{"compound": "RhSi deposition by thermal ALD on (011)-oriented, silicon-terminated RhSi (isostructural with MnP, b < a < c) exposed to RhH(PF₃)₄ and then SiH₃Cl in each cycle", "system": "doses: 10 Pa for 2 s then 100 Pa for 10 s, with 5 s purges", "method": "a mean-field microkinetic model on rev-vdW-DF2 (worse than guessing on published processes)", "remark": "this model missed its lab check; growth from the precursor alone may be false; no growth of RhSi, with solid SiP favoured; that may be false, as this functional puts deposition too far uphill; not yet steady", "net Rh growth per cycle at 200 °C [atoms/nm²]": 0.026, "net Si growth per cycle at 200 °C [atoms/nm²]": 0.035, "net Rh growth per cycle at 300 °C [atoms/nm²]": 0.075, "net Si growth per cycle at 300 °C [atoms/nm²]": 0.10}
{"compound": "thermal Rh ALD on Rh(111) (Rh(Me-amd)(CO)₂ + N₂O)", "system": "doses: 10 Pa for 2 s then 100 Pa for 10 s, with 5 s purges, Me-amd: N,N'-dimethylacetamidinate", "method": "a mean-field microkinetic model on optB88-vdW//rev-vdW-DF2 (worse than guessing on published processes)", "remark": "this model missed its lab check; the model has no sink for the precursor's carbon, so any that stays limits growth; unlimited, CVD-like growth from an endless supply of gas, with solid C favoured", "net Rh growth per cycle at 300 °C [atoms/nm²]": 5.3, "net Rh growth per cycle at 400 °C [atoms/nm²]": 37}